DFT results

| compound | system | theory | remark | C_Q(¹⁷O) [MHz] | quadrupolar asymmetry |
|---|---|---|---|---|---|
| a-InGaZnO$_{4}$ obtained at a quenching rate of 3 K ps⁻¹ | O atom (bonded to 1 In, 1 Ga and 2 Zn; 3.40 Å from the defect) at interstitial H (charge -1; as a hydroxyl; nearest metals In at 2.5 Å, In at 2.5 Å, In at 2.7 Å, Zn at 2.8 Å and Zn at 2.8 Å) | DFT (r2SCAN) | such values missed their lab check; a learned potential made the glass; it may ionize in a larger cell; metals trap two of the electrons, and in HSE06 such forms are almost never as stable as charge +1; includes a lasting rearrangement of the glass | 3.63 | 0.51 |